Computed values

| crystal | space group | theory | r2SCAN molecular adsorption energy of H2 [eV] |
|---|---|---|---|
| Zr3N2(01-12) slab | R-3c | r2SCAN meta-GGA | -0.40 |